First-principles data

Q: What does MACE-MPA-0 (machine-learned potential) give for CoAl12 (#204)?
A: The shear modulus (Hill average) is 34.16 GPa, the Young's modulus (Hill average) is 89.90 GPa, the elastic constant C11 is 128.8 GPa, the elastic constant C12 is 57.83 GPa, the elastic constant C44 is 33.30 GPa and the Poisson's ratio (Hill average) is 0.316.

Q: What does DFT (LDA) give for a 2D sheet of CdZn2Se3 (#11) (1 ML)?
A: The electron affinity is 4.3 eV.

Task: estimate the DFT-PBEsol result for a neutral Al vacancy in Li2TlAlSe4 (I-4) (40-atom cell).
Answer: computed widest gap near the Fermi level 0.616 eV and computed gap between filled and empty levels 0.177 eV

Q: What does DFT-PBEsol give for Y2Pt3Cu (10-10) (#194) (14.1 Å thick film)?
A: The density of states within about 0.2 eV of the Fermi level is 0.562 states/eV per atom.

Task: estimate the SevenNet-0 (machine-learned potential) result for Nb2C (11-20) (#164) (6.2 Å thick film).
Answer: surface energy 2.8 J/m2

Q: What does DFT-r2SCAN give for the Nb_Pt defect in 1T-PtTe2 (with 5.56% niobium)?
A: The lattice constant a is 4.043 Å, the lattice constant c is 5.575 Å, the mean distance from the doped site to its 6 nearest neighbours is 2.799 Å and the change in volume per atom is 0.953 %.

Task: estimate the DFT (LDA) result for Sr3Au4Al2 (010) (#12) (9.1 Å thick film).
Answer: work function 2.9 eV

Task: estimate the DFT-PBEsol result for the W_Cr defect (12-fold site) in Cr23C6 (#225) (1 of 23 replaced).
Answer: density of states within about 0.4 eV of the Fermi level 0.842 states/eV per atom